Calculated properties

GaAs, As-site Br, defects of charge +2 at 1 × 10²⁰ cm⁻³, no scattering by free electrons or holes / HSE06 (partly with r2SCAN force constants) + T-matrix and Boltzmann transport (remark: the same calculation in r2SCAN missed its lab check on dopants that give free carriers; the defect's scattering is probably a little low) / phonon heat conductivity at a temperature of 200 K: 34.9 W/(m·K) / phonon heat conductivity at a temperature of 400 K: 20.3 W/(m·K) / phonon heat conductivity at a temperature of 600 K: 14.4 W/(m·K)
free-standing (110)-cut membrane of rutile-structured GeO₂ (P42/mnm) comprising 4 cationic layers, (2×1) cell, 5 H₂O(ads)/36 Å² on each side / r2SCAN+rVV10 (remark: not checked against measurements) / mean bond length in cation plane 1 from each surface, averaged over both sides: 1.889 angstrom / mean bond length in cation plane 2 from each surface, averaged over both sides: 1.887 angstrom
originally adsorbate-free amorphous HfO₂ following an uptake of 15.1 HF per nm², reaction HF(g) → HF(surface, split or whole), simulation cell with a 1.20 nm² cross-section parallel to the surface / rev-vdW-DF2//r2SCAN+rVV10 (remark: not checked against measurements; a rebuilt layer, which a real surface needn't reach; one patch of a glass that a learned potential made) / mean energy change of the reaction on going from zero to this coverage: -1.23 eV / incremental reaction energy, averaged from 10.0 per nm² up to this coverage: -0.93 eV
interstitial B at the coincidence interface of RhAl(110) with O-terminated α-quartz SiO2(0001), one solute atom per 1.25 nm², matched at 10:6 surface cells, rotated by 0°, SiO2 strained by 0.9% and -1.1% / RPBE (remark: not checked against measurements; an idealized interface, with no sites tried inside the SiO2; the partner has distorted; a lower structure may exist) / ground-state-site segregation energy from an interstitial site in bulk RhAl (negative if energetically favourable): -4.37 eV
ZnGaInO₄ (P2/m, no. 10), nitrogen substituting for oxygen (NO), cation-ordered structure, O site coordinated by 2 Ga + 2 Zn, average distance 1.99 Å, total magnetic moment 1 μB for q = +2 and 2 μB for q = +1, metastable configuration for q = +1 / HSE06 (remark: one charge is never the lowest (negative U); one charge would lose its carrier to a band; from an extrapolated curve; such values missed their lab check) / E_rel (q = +1, from the q = +2 geometry): 0.83 eV / Huang–Rhys factor for lattice relaxation after the charge-state change +2 → +1, evaluated in charge state +1: 37
gaseous SiS2, name: silicon disulfide / r2SCAN-D4//ωB97X-D3(BJ) (remark: not checked against measurements) / vertical electron affinity EA_v: 0.68 eV / adiabatic electron affinity (EA_a): 1.92 eV / vertical detachment energy of the anion: 2.72 eV
polar orthorhombic ZrO₂ (space group 29) with a cation-site Si fraction of 6.25%, coherent with the (001) plane of the polar phase at +3% biaxial strain, in its own most stable orientation, one SQS supercell (Zr₃₀Si₂O₆₄) / LDA (remark: not checked against measurements; the best-oriented polar phase is strongly distorted) / pseudocubic lattice parameter, shortest axis: 4.906 angstrom / intermediate pseudocubic lattice parameter: 5.154 angstrom / largest pseudocubic lattice parameter: 5.394 angstrom
formation of [Zn(C₃H₂O₄)₂(H₂O)]²⁻ from [Zn(C₃H₂O₄)(H₂O)₄] and C₃H₂O₄²⁻ with release of 3 H₂O in aqueous solution, ligand, in any protonation state: malonate / LC-ωPBE-D3(BJ)/SMD//B3LYP-D4 with no outer waters (remark: the same calculation in ωB97M-V/SMD missed its lab check; the method's mean absolute error on like measurements is 8.8 log units) / log K for binding at 25 °C: 12.2
second intermediate in the aqueous cleavage of the Si-N bond of Si(NH2)(OH)2-NHSiH3 (a cluster model of silicon nitride) by HF with H3O⁺, 3 further explicit waters, etchant at 1 mol/L, its parts already together, associative path; at this point: adduct / ωB97M-V/SMD//B3LYP-D4 / WBI of the Si–N bond to the leaving group: 0.47 / IAO-derived charge of the silicon center: 1.89 e / intrinsic atomic orbital (IAO) charge of the departing nitrogen: -0.94 e / WBI(Si–F, new bond): 0.59
CO(ads) on Ru(10-15) / detailed balance with unit sticking on RPBE//rev-vdW-DF2 (remark: the same calculation in rev-vdW-DF2 missed its lab check on binding energies) / log10 k_des (s⁻¹) at 200 °C: 2.0 / log10 k_des (s⁻¹) at 300 °C: 4.5 / log10 k_des (s⁻¹) at 400 °C: 6.3
gaseous Ru(NMe2)2, name: bis(dimethylamido)ruthenium / r2SCAN-D4//ωB97X-D3(BJ) (remark: not checked against measurements) / first vertical ionization energy: 6.43 eV / adiabatic ionization energy (AIE): 6.21 eV / vertical electron affinity EA_v: 0.53 eV
reaction TiCl4* + H* → TiCl3* + HCl* on Si/Ti-terminated C54-TiSi2(131) (axes a < b < c) / harmonic transition-state theory on optB88-vdW//rev-vdW-DF2 (remark: the same calculation in rev-vdW-DF2 missed its lab check on barriers; only an estimate, as no saddle converged; a reactant or product has no intact minimum) / log10 k_fwd (s⁻¹ per site, unit coverages) at 200 °C: 1.8 / log10 k_fwd (s⁻¹ per site, unit coverages) at 300 °C: 3.9 / log10 k_fwd (s⁻¹ per site, unit coverages) at 400 °C: 5.3
HCOOH on bare CoSi₂(111) terminated by a Si-Co-Si trilayer, molecularly adsorbed at 0.91 per nm² / vdW-DF2 (remark: not checked against measurements; at best metastable, as a reacted form is lower in r2SCAN+rVV10) / energy of adsorption, negative when adsorption is favorable: -0.25 eV
substitutional Cu at the Ta site 3.3 Å below the Si-terminated TaSi₂(10-12) surface / r2SCAN+rVV10 on rescaled rev-vdW-DF2 geometries (remark: the same calculation in rev-vdW-DF2 missed its lab check on pure metals) / substitution energy of Cu for Ta relative to bulk Cu and bulk Ta: 2.97 eV / segregation energy relative to the equivalent site 4.2 Å below the surface (negative if this site is favored): -0.68 eV
α-cristobalite SiO2(101) with 4.9 single silanols per nm², C atom (in C2H8NSi; bonded to 3 H and C) of the adsorbed product of the step O-SiH2(NEt2)* → O-SiH2(NHEt)* + CH2=CH2 (earlier: SiH2(NEt2)2 binds at O-H and loses NEt2 as HNEt2), coverage 0.61 per nm² / HSE06 ΔSCF on r2SCAN+rVV10 geometries (remark: its lab check passed, but had no case like this; the product may have lower forms) / C 1s core-level binding energy (CLBE, from the surface's pre-adsorption vacuum level, aligned to one measured peak): 290.50 eV
adsorbed silver cluster of 5 atoms on the clean Ti-terminated TiN(111) surface, minimum-energy configuration found, non-reacted with the surface / r2SCAN+rVV10 (remark: this method missed its lab check; the program warned about an electronic state; the slab's magnetism may be an artefact) / island binding energy per atom with respect to well-separated adatoms (> 0 if bound): 0.18 eV / E_form per atom (vs. bulk metal): -0.24 eV / energy released per atom on forming the adsorbed cluster from free gas-phase atoms (positive if exothermic): 3.41 eV / reaction energy for dissociation into adsorbed fragments of 3 and 2 atoms: 0.30 eV